Computed values

Calculations on gaseous SnO(OH)2⁻ (doublet, anion of: dihydroxooxotin) with ωB97X-D3(BJ) yield a center-to-ligand d_min(Sn–O) of 1.906 Å, a largest Sn–O separation between centre and ligand of 2.052 Å, a narrowest O–Sn–O angle of 92 deg and a largest oxygen–tin–oxygen bond angle of 116 deg.
Calculations on gaseous Sn(tfac)2 (tfac: trifluoroacetylacetonato) with PBE0-D3(BJ) yield a minimum Sn-O distance from the central atom to a ligand of 2.151 Å, a d_max(Sn-O), center to ligand of 2.285 Å, a partial charge on the central Sn from IAO population analysis of 1.01 e and a QTAIM charge on the central Sn of 1.48 e.
Calculations on gaseous Sn(OH)(dmamp)⁻ (doublet, rearranged, anion of: (1-dimethylamino-2-methyl-2-propoxo)(hydroxo)tin) with ωB97X-D3(BJ) yield a smallest Sn–O separation of 2.081 Å and a Sn–N interatomic distance of 5.141 Å.
With ωB97X-D3(BJ), we obtain for gaseous SnO(OH)⁻ (singlet, anion of: hydroxooxotin) a center-to-ligand d_min(Sn–O) of 1.871 Å, a largest Sn–O separation between centre and ligand of 2.064 Å and an O-Sn-O bond angle of 100 deg.